{"compound": "β-phase Si3N4(0001), clean and reconstructed", "system": "one impact of a neutral 25 eV Br atom, normal incidence, impact parameters 1.78 Å to N (0.8 Å deep) and 0.46 Å to Si (1.9 Å deep), slab at 0 K, depth measured from the topmost host atom, positive inward", "method": "r2SCAN molecular dynamics", "remark": "one trajectory, not a mean", "potential energy change ΔV at 54.4 fs along the trajectory [eV]": 14.70, "potential energy change ΔV at 95.7 fs along the trajectory [eV]": 14.39, "potential energy change ΔV at 193.9 fs along the trajectory [eV]": 5.40, "potential energy change ΔV at 309.4 fs along the trajectory [eV]": 2.54, "potential energy change ΔV at 443.6 fs along the trajectory [eV]": 1.68, "potential energy change ΔV at 575.5 fs along the trajectory [eV]": 2.36}
{"compound": "Sc:Hf0.25Zr0.75O2 in the antipolar Pbca phase, 12.5 cation% Sc, with compensating V_O on 3.12% of O sites", "system": "no applied stress, one SQS realization with cell contents Zr21Hf7Sc4O62", "method": "r2SCAN+rVV10", "effective coordination number of Sc": 6.4, "mean interatomic distance from Sc to its bonded neighbors [angstrom]": 2.140, "effective coordination number of Zr": 6.6, "mean interatomic distance from Zr to its bonded neighbors [angstrom]": 2.141, "effective coordination number of Hf": 6.6, "mean interatomic distance from Hf to its bonded neighbors [angstrom]": 2.121}
{"compound": "the reaction N(CH3)2* → CH3NCH2* + H* on Si-terminated NbSi2(10-12) precovered with 5.9 N per nm²", "system": "1.53 nm² cell", "method": "optB88-vdW//rev-vdW-DF2", "remark": "not checked against measurements; the surface itself rearranges; the layer rearranges into a lower form than its reference; the layer has a lower arrangement that the search missed", "reaction energy for separately adsorbed reactants and products [eV]": 0.06}
{"compound": "initially clean Al(111) with 21.8 F atoms added per nm²", "system": "recoil ejection of F from the surface, fluorine at the very top of the slab, attached through 2 F–Al bonds, recoiling perpendicularly outward, 0 K, 0.83 nm² cell", "method": "r2SCAN molecular dynamics", "remark": "not checked against measurements; the fragment may still share charge with the slab where its flight was stopped", "estimated outward kinetic energy of the ejected F atom after a recoil of 9.782 eV [eV]": 0.18}
{"compound": "monoclinic HfO2(001), aminated, with areal densities of 3.8 nm⁻² bridging NH2 and 3.8 nm⁻² bridging OH", "system": "recoil ejection of Hf from the surface, kick along the outward normal to the Hf atom, which has 5 Hf-O and 1 Hf-N bonds to the surface and lies 2.15 Å below the highest atom, 1.06 nm² cell at 0 K, one trajectory after a recoil of 12.29 eV, the departing fragment being the kicked atoms with any ligands that hung on them, less any that have broken away", "method": "r2SCAN molecular dynamics", "remark": "may be off, as the trajectory didn't conserve energy well", "restoring (binding) force on the ejecting fragment at 206.8 fs [eV/Å]": -1.30, "restoring (binding) force on the ejecting fragment at 260.8 fs [eV/Å]": -1.53, "restoring (binding) force on the ejecting fragment at 325.3 fs [eV/Å]": -0.11, "restoring (binding) force on the ejecting fragment at 394.3 fs [eV/Å]": -1.96, "restoring (binding) force on the ejecting fragment at 454.3 fs [eV/Å]": 0.03, "restoring (binding) force on the ejecting fragment at 515.8 fs [eV/Å]": 1.89}
{"compound": "amorphous In-Zn-O with In:Zn = 1:3", "system": "O atom (bonded to 1 In and 3 Zn at 1.98 to 2.28 Å), pristine, quenched model 6", "method": "HSE06 on r2SCAN geometries", "remark": "such values missed their lab check; a learned potential made the glass", "¹⁷O quadrupole coupling constant (C_Q) [MHz]": 2.34}
{"compound": "dissociation of adsorbed Ta(CH3)(NH)Cl2 to adsorbed Ta(CH3)Cl2 and NH on N-terminated ε-TaN(10-11)", "method": "RPBE//rev-vdW-DF2", "remark": "the saddle has no imaginary mode on a rigid slab; the barrier may be far too high, as the path may not begin at the reactant's lowest pose", "reaction barrier measured from the adsorbed reactant [eV]": 0.98}
{"compound": "isolated Ni adatom on strained Au(111) (in-plane ε_xx = ε_yy = −3%)", "method": "r2SCAN+rVV10", "energy in the hcp hollow less that in the fcc hollow [eV]": 0.032}